compound, symmetry, case, functional, remark, result
ZrS2, R-3m, holes, HSE06 + spin-orbit coupling, -, Seebeck coefficient at 600 K (doping 1e+18 per cm³) 673 μV/K; Seebeck coefficient at 600 K (doping 1e+19 per cm³) 475 μV/K; Seebeck coefficient at 600 K (doping 1e+20 per cm³) 278 μV/K; Seebeck coefficient at 600 K (doping 1e+21 per cm³) 105 μV/K
SnAgSc, "P-62m, no. 189", conduction electrons, r2SCAN + spin-orbit coupling, "The undoped crystal's own electrons and holes change the coefficient by 10 μV/K or more up to 10²¹ per cm³ at 300 K, up to 10²¹ at 600 K and up to 10²¹ at 900 K, and the second set's often at heavier doping and lower temperature too. Those values, of which some even have their sign reversed, hang on the overlap, and on giving electrons and holes the same relaxation time. r2SCAN can close a real gap. HSE06 gives these bands no gap", Seebeck coefficient at 600 K (doping 1e+18 per cm³) -6 μV/K; Seebeck coefficient at 600 K (doping 1e+19 per cm³) -6 μV/K; Seebeck coefficient at 600 K (doping 1e+20 per cm³) -7 μV/K; Seebeck coefficient at 600 K (doping 1e+21 per cm³) -13 μV/K
Ta₆Sr₃Si₄O₂₆, "P-62m, no. 189", positive charge carriers (holes), r2SCAN + spin-orbit coupling, "The holes are so heavy that they may hop rather than move in bands, which the calculation assumes", Seebeck coefficient at 600 K (doping 1e+18 per cm³) 806 μV/K; Seebeck coefficient at 600 K (doping 1e+19 per cm³) 608 μV/K; Seebeck coefficient at 600 K (doping 1e+20 per cm³) 409 μV/K; Seebeck coefficient at 600 K (doping 1e+21 per cm³) 205 μV/K
lanthanum oxyorthosilicate, "C2/c, no. 15", conduction electrons, HSE06 + spin-orbit coupling, -, Seebeck coefficient at 600 K (doping 1e+18 per cm³) -545 μV/K; Seebeck coefficient at 600 K (doping 1e+19 per cm³) -349 μV/K; Seebeck coefficient at 600 K (doping 1e+20 per cm³) -174 μV/K; Seebeck coefficient at 600 K (doping 1e+21 per cm³) -70 μV/K
pyrite-type zinc diselenide, -, conduction electrons, HSE06 + spin-orbit coupling, -, Seebeck coefficient at 600 K (doping 1e+18 per cm³) -656 μV/K; Seebeck coefficient at 600 K (doping 1e+19 per cm³) -458 μV/K; Seebeck coefficient at 600 K (doping 1e+20 per cm³) -265 μV/K; Seebeck coefficient at 600 K (doping 1e+21 per cm³) -101 μV/K
TiMg₂GeN₄, "Pmn2₁, no. 31", positive charge carriers (holes), r2SCAN + spin-orbit coupling, -, Seebeck coefficient at 600 K (doping 1e+18 per cm³) 742 μV/K; Seebeck coefficient at 600 K (doping 1e+19 per cm³) 544 μV/K; Seebeck coefficient at 600 K (doping 1e+20 per cm³) 349 μV/K; Seebeck coefficient at 600 K (doping 1e+21 per cm³) 173 μV/K
TiCa₂O₄, "I4/mmm, no. 139", conduction electrons, HSE06 + spin-orbit coupling, -, Seebeck coefficient at 600 K (doping 1e+18 per cm³) -601 μV/K; Seebeck coefficient at 600 K (doping 1e+19 per cm³) -402 μV/K; Seebeck coefficient at 600 K (doping 1e+20 per cm³) -205 μV/K; Seebeck coefficient at 600 K (doping 1e+21 per cm³) -42 μV/K
boron subphosphide, "R-3m, no. 166", conduction electrons, HSE06 + spin-orbit coupling, -, Seebeck coefficient at 600 K (doping 1e+18 per cm³) -576 μV/K; Seebeck coefficient at 600 K (doping 1e+19 per cm³) -379 μV/K; Seebeck coefficient at 600 K (doping 1e+20 per cm³) -191 μV/K; Seebeck coefficient at 600 K (doping 1e+21 per cm³) -64 μV/K
Ca₅Si₂N₆, "C2/c, no. 15", conduction electrons, r2SCAN + spin-orbit coupling, -, Seebeck coefficient at 600 K (doping 1e+18 per cm³) -536 μV/K; Seebeck coefficient at 600 K (doping 1e+19 per cm³) -343 μV/K; Seebeck coefficient at 600 K (doping 1e+20 per cm³) -184 μV/K; Seebeck coefficient at 600 K (doping 1e+21 per cm³) -78 μV/K
ordered MoSe₁.₅S₀.₅, "P3m1, no. 156", positive charge carriers (holes), r2SCAN + spin-orbit coupling, "The undoped crystal's own electrons and holes change the coefficient by 10 μV/K or more up to 10¹⁹ per cm³ at 900 K, and the second set's often at heavier doping and lower temperature too. Those values hang on the gap, and on giving electrons and holes the same relaxation time. r2SCAN usually makes a gap too narrow. HSE06 gives these bands a gap of 1.19 eV", Seebeck coefficient at 600 K (doping 1e+18 per cm³) 571 μV/K; Seebeck coefficient at 600 K (doping 1e+19 per cm³) 376 μV/K; Seebeck coefficient at 600 K (doping 1e+20 per cm³) 189 μV/K; Seebeck coefficient at 600 K (doping 1e+21 per cm³) 76 μV/K
barium metatantalate, "P-31m, no. 162", positive charge carriers (holes), HSE06 + spin-orbit coupling, -, Seebeck coefficient at 600 K (doping 1e+18 per cm³) 628 μV/K; Seebeck coefficient at 600 K (doping 1e+19 per cm³) 431 μV/K; Seebeck coefficient at 600 K (doping 1e+20 per cm³) 246 μV/K; Seebeck coefficient at 600 K (doping 1e+21 per cm³) 132 μV/K
rutile magnesium fluoride, -, conduction electrons, r2SCAN + spin-orbit coupling, -, Seebeck coefficient at 600 K (doping 1e+18 per cm³) -503 μV/K; Seebeck coefficient at 600 K (doping 1e+19 per cm³) -307 μV/K; Seebeck coefficient at 600 K (doping 1e+20 per cm³) -131 μV/K